1. W(100) [Im-3m] on top of AgYTe2(001) [P-421m]: r2SCAN+rVV10 (remark: this method failed a lab check: work of separation) work of interfacial separation 2.39 J/m^2
2. Bi(01-12) [R-3m] on top of CaZnF4(101) [I41/a]: r2SCAN+rVV10 (remark: this method failed a lab check: work of separation) work of interfacial separation 0.38 J/m^2
3. CdCN2(11-20) [R-3m] on top of CaSnO3(001) [Pnma]: r2SCAN+rVV10 work of interfacial separation 1.32 J/m^2, shortest nearest-neighbour distance across the interface 2.07 Å, interface dipole -0.79 eV
4. Ta3W/a-ZrO2: r2SCAN meta-GGA (remark: a learned potential made the glass) Φm of the separated electrode 4.019 eV, unrelaxed interfacial separation energy per unit area 3.684 J/m^2
5. TiO2(101) [I41/amd]/MgCl2(0001) [P-3m1] interface: r2SCAN+rVV10 with HSE06 band edges valence band offset ΔEv (positive if lower in MgCl2) 0.57 eV, conduction band offset ΔEc (positive if lower in MgCl2) -2.84 eV
6. Fm-3m PbSe(100) on P42/mnm GeO2(100): r2SCAN+rVV10 work of interfacial separation 0.44 J/m^2, shortest nearest-neighbour distance across the interface 2.74 Å, interface dipole -0.93 eV
7. I-42d AgGaSe2(110) on Pnma GeS(100): r2SCAN+rVV10 work of interfacial separation 0.29 J/m^2, shortest nearest-neighbour distance across the interface 2.68 Å, interface dipole 0.38 eV
8. crystalline W3TiN4/a-HfSiO4, interfacial oxygen 4.5 nm⁻²: r2SCAN with HSE06 band edges (remark: a learned potential made the glass; doubtful) Schottky barrier to the valence band 3.715 eV
9. NbAs2(20-1) [C2/m] on top of NiSi(001) [Pnma]: r2SCAN+rVV10 work of interfacial separation 2.11 J/m^2, shortest nearest-neighbour distance across the interface 2.36 Å, contact potential difference Φ(NbAs2) − Φ(NiSi) 0.64 eV
10. V3Si(100) [Pm-3n] on top of CuAl2(101) [I4/mcm]: r2SCAN+rVV10 work of interfacial separation 3.85 J/m^2, shortest nearest-neighbour distance across the interface 2.46 Å, contact potential difference Φ(V3Si) − Φ(CuAl2) -0.87 eV
11. ScSe(100) [Fm-3m] on top of Rb2P3(011) [Fmmm]: r2SCAN+rVV10 with HSE06 band edges (remark: this method failed a lab check: a barrier's change between two metals on one substrate) Schottky barrier to the conduction band 0.24 eV, Schottky barrier to the valence band 1.12 eV
12. Fe in place of Ga or In at the interface of In0.5Ga0.5As on InP(001), 1.43×10¹⁴ per cm²: HSE06 hybrid DFT E_rel (In site, InP interior, main interface site = 0) 0.03 eV, energy of the impurity replacing In in the third atomic layer of InP with respect to the main interface site 0.00 eV, E(In site, 1st atomic layer of InP) − E(main interface site) 0.02 eV, E_rel (Ga site, In0.5Ga0.5As interior, main interface site = 0) 0.07 eV
13. V(111) [Im-3m] on top of GeS(100) [Pnma]: r2SCAN+rVV10 with HSE06 band edges (remark: this method failed a lab check: a barrier's change between two metals on one substrate) Schottky barrier to the conduction band 0.79 eV, Schottky barrier to the valence band 0.90 eV
14. CsF(100) [Fm-3m]/InAs(100) [F-43m] interface: r2SCAN+rVV10 with HSE06 band edges valence band offset ΔEv (positive if lower in InAs) -4.20 eV, conduction band offset ΔEc (positive if lower in InAs) 2.86 eV
15. GeSe(001) [Pnma] on top of FeSi(110) [P213]: r2SCAN+rVV10 work of interfacial separation 1.22 J/m^2, shortest nearest-neighbour distance across the interface 2.28 Å, interface dipole -1.28 eV
16. I41/amd Mo2N(001) on F-43m BAs(100): r2SCAN+rVV10 with HSE06 band edges (remark: this method failed a lab check: a barrier's change between two metals on one substrate) Schottky barrier to the conduction band 1.39 eV, Schottky barrier to the valence band 0.37 eV
17. monolayer WSSe (Se side down) contacted by Ir(110): r2SCAN+rVV10 with HSE06 band edges (remark: this method failed a lab check: a barrier's change between two contacts, against spectra) Schottky barrier to the conduction band 1.037 eV, Schottky barrier to the valence band 0.893 eV
18. junction between β-Al1.5Ga0.5O3 and β-Al0.5Ga1.5O3 on β-Al0.25Ga1.75O3(010): a dielectric-dependent hybrid with spin–orbit coupling conduction band offset ΔEc (positive if lower in β-Al1.5Ga0.5O3) -0.993 eV, computed band gap of β-Al1.5Ga0.5O3 6.705 eV, computed band gap of β-Al0.5Ga1.5O3 5.513 eV
19. interface between a-Ca0.6Si0.4O1.4 and GaN: r2SCAN with hybrid band edges (remark: a learned potential made the glass; this method failed a lab check: barrier for electrons) conduction-edge offset (Ca0.6Si0.4O1.4 relative to GaN) 2.46 eV
20. AgGaSe2(101) [I-42d]/CdSiAs2(101) [I-42d] interface, lattice match 2: r2SCAN+rVV10 with dielectric-dependent hybrid r2SCAN band edges (remark: this method missed its lab check) valence band offset ΔEv (positive if lower in CdSiAs2) -0.89 eV, conduction band offset ΔEc (positive if lower in CdSiAs2) -0.83 eV
21. Sb in place of Si at the interface of NiSi2(110) on Si(110), 1.59×10¹⁴ per cm²: r2SCAN meta-GGA (remark: a nearly equal site gives another shift; an idealized interface; this method failed its lab check) energy of the substitutional solute deep inside the Si region, relative to the primary interface site 0.51 eV, ΔE vs. main interface site (Si site, atomic layer 5 of Si) 0.42 eV, energy at the substitutional site in the third Si atomic layer relative to the main interface site 0.28 eV, E_rel (substitutional, Si atomic layer 2, main interface site = 0) 0.07 eV, E(Si site, 1st atomic layer of Si) − E(main interface site) 0.00 eV, E(Si site, 1st atomic layer of NiSi2) − E(main interface site) 0.16 eV
22. monolayer TiS3 contacted by Zn(0001): r2SCAN+rVV10 unrelaxed separation energy per unit area 0.484 J/m^2, monolayer–substrate separation 3.121 Å, contact work function 4.316 eV, ΔE_vac on adding the sheet 0.647 eV
23. monolayer arsenene contacted by NbC(100): r2SCAN+rVV10 with HSE06 band edges (remark: this method failed a lab check: a barrier's change between two contacts, against spectra) Schottky barrier to the conduction band 0.289 eV, Schottky barrier to the valence band 1.815 eV
24. Cmcm CaAg(010) on Pnma BaSi2O5(100): r2SCAN+rVV10 shortest nearest-neighbour distance across the interface 2.43 Å, interface dipole 2.94 eV